germanium (Fd-3m), (111) biaxial tension, equal in-plane strains, zero out-of-plane normal stress by r2SCAN -> interatomic distance of the Ge-Ge neighbours stretched most by the load at 0% biaxial strain 2.460 Å, interatomic distance of the Ge-Ge neighbours stretched most by the load at 0.8% biaxial strain 2.474 Å, interatomic distance of the Ge-Ge neighbours stretched most by the load at 2% biaxial strain 2.495 Å, interatomic distance of the Ge-Ge neighbours stretched most by the load at 4% biaxial strain 2.532 Å, interatomic distance of the Ge-Ge neighbours stretched most by the load at 6% biaxial strain 2.569 Å, interatomic distance of the Ge-Ge neighbours stretched most by the load at 8% biaxial strain 2.605 Å